{"compound": "pristine iridium (111) substrate", "system": "surface Ir atom (bonded to H and 9 Ir, and to P of the adsorbate; 0.2 Å above the adsorbate-free surface's top heavy atom) beside reacted PH3 (split into PH2 (on Ir) and H (on Ir)), θ = 0.98 nm⁻²", "method": "r2SCAN+rVV10", "remark": "other products may be lower", "bond distance R(Ir–H) [angstrom]": 1.83, "shortest Ir–Ir bond length [angstrom]": 2.73, "maximum bond distance r_max(Ir–Ir) [angstrom]": 2.80, "Ir(surface)-P(adsorbate) bond distance [angstrom]": 2.27}